In-Ga-Zn oxide (amorphous, 2:2:1 metal atomic ratio), In atom (bonded to 6 O; 3.87 Å from the defect) at interstitial H (charge -1; as H on metal; nearest metals In at 1.8 Å, In at 2.0 Å, Ga at 2.8 Å, In at 3.1 Å and Zn at 3.2 Å) by r2SCAN (remark: not checked against measurements; a learned potential made the glass; usually not the lowest form at this charge; without the cell's charged background, about 0.2 eV higher per unit of positive charge; with the core hole its sign may differ) → initial-state contribution to the In 1s binding energy shift from the average over In atoms in the defect-free film 0.15 eV, In 1s BE shift (initial state only, same atom, defective minus pristine) -0.08 eV